First-principles data

Q: What does PBEsol give for Ni2Si3 in P63/mmc?
A: The incompressibility is 173 GPa.

Q: What does PBEsol give for NiCu4Sn in F-43m?
A: The incompressibility is 146 GPa.

Q: What does PET-OMAD-S (machine-learned potential) give for Ni3RhSi8 in Pm-3m?
A: The incompressibility is 156 GPa.

Q: What does PET-OMAD-S (machine-learned potential) give for LiCu6In in P-6m2?
A: The incompressibility is 112 GPa.

Q: What does MACE-MPA-0 (machine-learned potential) give for K2RbNbO4 in I-4?
A: The incompressibility is 30 GPa.

Q: What does PET-OMAD-S (machine-learned potential) give for LiTl in Pm-3m?
A: The incompressibility is 32 GPa.

Q: What does PBEsol give for Mo6SiAs in Pm-3?
A: The incompressibility is 262 GPa.

Task: estimate the PET-OMAD-S (machine-learned potential) result for Sr2PBr in I41/amd.
Answer: incompressibility 32 GPa

Q: What does PET-OMat-S (machine-learned potential) give for TaGeAs in P3212?
A: The incompressibility is 145 GPa.

Q: What does PET-MAD-S 1.6 (machine-learned potential) give for BeHgSi2P4 in I-4?
A: The incompressibility is 89 GPa.

Q: What does r²SCAN give for HfPbGe2O8 in Cmmm?
A: The incompressibility is 216 GPa.

Q: What does MACE-MPA-0 (machine-learned potential) give for LuC8 in P6/mmm?
A: The incompressibility is 241 GPa.

Q: What does PET-OMAD-S (machine-learned potential) give for HfLuB4 in Pmmm?
A: The incompressibility is 242 GPa.

Q: What does PBEsol give for MgZnSe2 in Cm?
A: The incompressibility is 55 GPa.

Q: What does MACE-MPA-0 (machine-learned potential) give for Pb6STe5 in P-3m1?
A: The incompressibility is 39 GPa.

Task: estimate the PBEsol result for In4BiN3 in P-43m.
Answer: incompressibility 89 GPa